Calculated properties

DFT-r2SCAN gives Cd4STe3 (Pmn21) an effective mass of electrons of 0.11 m_e.
DFT-PBEsol predicts that Zn3V2O8 (trizinc divanadate) (P-1) has an average volume per atom of 12.3 Å³ per atom.